Simulation summary

(100) face of Si0.5Ge0.5 with a dimer reconstruction of 2×1 periodicity and one chemisorbed chlorine per dimer atom, one impact of a neutral 25 eV Ne atom, θ = 0°, impact point 0.1 Å from the uppermost Si atom, impact parameter 0.64 Å to an Cl at +1.9 Å and 0.10 Å to an Si at 0 Å relative to the top, T_s = 0 K, depth positive below the highest host atom, negative above / r2SCAN molecular dynamics (remark: one trajectory, not a mean) / kinetic energy of the projectile (at 29.4 fs) 8.45 eV / kinetic energy of the projectile (at 38.6 fs) 3.48 eV / kinetic energy of the projectile (at 64.1 fs) 3.24 eV / kinetic energy of the projectile (at 87.1 fs) 3.08 eV / kinetic energy of the projectile (at 99 fs) 3.13 eV / kinetic energy of the projectile (at 122.6 fs) 3.22 eV
bare Si(111), with adatoms and rest atoms (2×2), one impact of a neutral 25 eV Ar atom, normal incidence, impact parameter 1.28 Å to Si (1.3 Å below the top) and 1.35 Å to another Si (1.8 Å below the top), slab at 0 K, depths below the host's highest atom, negative above it / r2SCAN molecular dynamics (remark: one trajectory, not a mean) / kinetic energy of the projectile (at 34.5 fs) 8.81 eV / kinetic energy of the projectile (at 45 fs) 6.91 eV / kinetic energy of the projectile (at 87.2 fs) 1.55 eV / kinetic energy of the projectile (at 165.2 fs) 2.80 eV / kinetic energy of the projectile (at 237.2 fs) 2.90 eV / kinetic energy of the projectile (at 288.2 fs) 3.34 eV
bare W(110), one impact of a neutral 50 eV Ar atom, incident along the normal, aimed at a point 0.1 Å from the middle of the widest gap between the top atoms, on a line that passes 1.57 Å from W at the top and 1.73 Å from W at the top, slab at 0 K, depths below the host's highest atom, negative above it / r2SCAN molecular dynamics (remark: one trajectory, not a mean) / kinetic energy of the projectile (at 0.8 fs) 50.02 eV / kinetic energy of the projectile (at 5 fs) 49.93 eV / kinetic energy of the projectile (at 9.2 fs) 49.48 eV / kinetic energy of the projectile (at 13.4 fs) 48.07 eV / kinetic energy of the projectile (at 17.8 fs) 44.25 eV / kinetic energy of the projectile (at 22.4 fs) 32.88 eV
monolayer of MoS2, one impact of a neutral 5 eV O atom, incident along the normal, aimed at a point 0.1 Å from the highest Mo atom, on a line that passes 1.77 Å from S at the top and 1.80 Å from S at the top, slab at 0 K, depths below the host's highest atom, negative above it / r2SCAN molecular dynamics (remark: the total energy wasn't well conserved; one trajectory, not a mean) / kinetic energy of the projectile (at 73.6 fs) 0.65 eV / kinetic energy of the projectile (at 94.7 fs) 0.54 eV / kinetic energy of the projectile (at 220 fs) 0.84 eV / kinetic energy of the projectile (at 303 fs) 0.26 eV / kinetic energy of the projectile (at 410.3 fs) 0.05 eV / kinetic energy of the projectile (at 564.8 fs) 0.41 eV
bare (-111)-oriented monoclinic HfO2 surface, one impact of a neutral 25 eV Ne atom, normal incidence, impact parameters 0.80 Å to O (1.2 Å deep) and 1.59 Å to Hf (1.2 Å deep), slab at 0 K, depth measured from the topmost host atom, positive inward / r2SCAN molecular dynamics (remark: one trajectory, not a mean) / kinetic energy of the projectile (at 0.8 fs) 25.02 eV / kinetic energy of the projectile (at 5 fs) 25.01 eV / kinetic energy of the projectile (at 9.2 fs) 24.80 eV / kinetic energy of the projectile (at 13.5 fs) 22.89 eV / kinetic energy of the projectile (at 18.3 fs) 12.91 eV / kinetic energy of the projectile (at 19.4 fs) 10.04 eV
GaN(0001), with three Cl for every four top Ga atoms, one impact of a neutral 15 eV Ar atom, incident along the normal, aimed at a point 0.1 Å from the highest Ga atom, on a line that passes 1.78 Å from Cl 1.8 Å above the top and 1.85 Å from Cl 1.8 Å above the top, slab at 0 K, depths below the host's highest atom, negative above it / r2SCAN molecular dynamics (remark: one trajectory, not a mean) / kinetic energy of the projectile (at 46.9 fs) 4.83 eV / kinetic energy of the projectile (at 63.7 fs) 1.87 eV / kinetic energy of the projectile (at 142.3 fs) 0.64 eV / kinetic energy of the projectile (at 206.8 fs) 0.83 eV / kinetic energy of the projectile (at 293.8 fs) 1.37 eV / kinetic energy of the projectile (at 344.4 fs) 1.44 eV